DFT results

Q: What does GGA-PBEsol give for trigonal GeSi₅ (P3m1) (under biaxial strain of -1.5% in the (0001) plane)?
A: The calculated smallest direct gap is 1.582 eV.

Task: estimate the GAM result for rhombohedral In₂Al₅N₄As₃ (R3m).
Answer: energy of formation 0.01 eV per atom

Q: What does DFT-LDA give for tetragonal Ta₃W₃N₄ (P4mm) (remark: doubtful: it includes the strain energy of another functional's geometry)?
A: The energy of formation is -0.97 eV per atom.

Task: estimate the HSE result for monoclinic SnSi₄Ge₂C (Pm) (under biaxial strain of -1% in the (001) plane) (remark: without LO-TO splitting).
Answer: top optical phonon 772 cm⁻¹

Q: What does MS0 give for monoclinic Na₂AcYTe₂S₂ (P2/m)?
A: The volume is 30.3 Å³ per atom.

Q: What does r²SCAN give for orthorhombic La₂CuAuZn₄Ge₂ (Amm2)?
A: The calculated band gap is 0.00 eV.

Q: What does LAK give for trigonal BaCoSiO₆ (P312) (lattice parameters set to BaIrSiO₆ values)?
A: The largest spin moment on one atom is 1.941 μB.

Q: What does GGA-PBEsol give for monoclinic PdP₂ (C2/c)?
A: The elastic Debye temperature is 432.5 K.